Computed values

tetragonal TiNiSi₂ (P4/mmm), (001) in-plane biaxial strain of -3%; DFT-PBEsol; lattice strain perpendicular to the (001) planes 2.503 %